At the DD-PBE0 on HSE06 geometries level, interstitial H in wurtzite GaN [P63mc] (charge 0, spin 1/2, about C3v symmetry, nucleus: Ga with 4 N at 1.95 Å, 3.97 Å from the atom with the most spin, mean of 3 alike) (remark: this charge is never the stable one; rough, as it's sensitive to the k-mesh; the isotropic part lacks core polarization) shows an isotropic ⁶⁹Ga hyperfine coupling a of 7.48 MHz and an axial ⁶⁹Ga hyperfine coupling b (A∥ = a + 2b) of 1.08 MHz.